Calculated properties

Compound	Space group	Method	me* [mₑ]
ZrSiO4	P21/c	PBE	0.97